{"formula": "CaFe2O10P2", "sg": "Fddd, #70", "xc": "r2SCAN+U", "field gradient Vzz (Ca) [×10²¹ V/m²]": 2.80, "field gradient's asymmetry (Ca)": 0.84, "quadrupole coupling size (Ca) [MHz]": 2.77, "highest NQR line (Ca) [MHz]": 0.548, "field gradient Vzz (Fe) [×10²¹ V/m²]": -4.99, "field gradient's asymmetry (Fe)": 0.76}
{"formula": "BiSF", "sg": "P63/mmc, #194", "xc": "r2SCAN shifted to the HSE06 gap + spin-orbit coupling", "refractive index at long wavelengths": 3.04, "electronic permittivity": 9.22, "refractive index at 589 nm": 3.93, "birefringence at long wavelengths": 0.547, "birefringence at 589 nm": 1.136, "onset of direct absorption at 1 per μm [eV]": 1.96}
{"formula": "Y6P3TeS2", "sg": "C2/m", "xc": "r²SCAN", "resistivity times mean free path along worst axis [×10⁻¹⁶ Ω m²]": 29.0}
{"formula": "HgTm", "sg": "Pm-3m, #221", "xc": "r²SCAN", "states at the Fermi level per eV per atom of its element (Tm 5d)": 0.84, "states at the Fermi level per eV per atom of its element (Hg 5d)": 0.031}